r2SCAN+rVV10 run on C8H16FeN4Na2O4S2 (space group No. 14) finished: volume per atom = 10.0 Å^3/atom